First-principles data

Formula; Symmetry; Method; Result
Al₂Cu₂PdFeTi₂; P-4m2; r2SCAN meta-GGA; "number of electrons in occupied 3d states per Ti atom 2.9; centre of gravity of the occupied Ti 3d states with respect to the Fermi energy -2.00 eV; number of electrons in occupied 3d states per Fe atom 6.9; centre of gravity of the occupied Fe 3d states with respect to the Fermi energy -1.86 eV; number of electrons in occupied 4d states per Pd atom 9.3; centre of gravity of the occupied Pd 4d states with respect to the Fermi energy -4.07 eV"
InZrSeS; R3m; r2SCAN meta-GGA; "absolute value of eQV_zz/h at the sulfur nucleus 3.26 MHz; maximum sulfur nuclear quadrupole resonance (NQR) frequency 1.63 MHz"
CsScCl2F2; P4/mmm; r²SCAN+rVV10; "conduction-band density-of-states effective mass 5.7 m0; 300 K effective density of conduction-band states NC 3.5e+20 per cm³; energy separation to the next conduction band 0.00 eV; hole mass 2.8 m0; m*_DOS,h 4.7 m0; Nv at 300 K 2.6e+20 per cm³"
Sc₆TeO₁₂; R-3; HSE06 hybrid DFT; "theoretical smallest valence-to-conduction band separation at the same k-point 5.41 eV; theoretical energy gap including spin-orbit interaction 5.41 eV; theoretical min. direct gap (incl. SOC) 5.41 eV"